O vacancy near the interface of an amorphous HfO₂ layer on a WSe₂ monolayer, at a depth of 6.3 Å in amorphous HfO₂ from interface 2, 3-fold coordinated by Hf; TASK (remark: one site in one model; a metastable level in HSE06; the glass itself may hold the carrier; the same calculation in HSE06 missed its lab check); transition level above valence band of monolayer WSe2 (+1/0): 1.46 eV